Calculations on Ba on Hf's site next to Nb on Hf's site in monoclinic HfO2 in P21/c (charge -2, spin 1/2, about C1 symmetry, nucleus: O with 3 Hf at 2.02 to 2.38 Å, 1 O at 2.32 Å and 1 Nb at 2.38 Å, 2.38 Å from the atom with the most spin) with r²SCAN on HSE06 geometries (remark: in a test radical the isotropic part was over 25% off the all-electron value) yield an isotropic ¹⁷O hyperfine coupling a of -2.90 MHz and an axial ¹⁷O hyperfine coupling b (A∥ = a + 2b) of -2.36 MHz.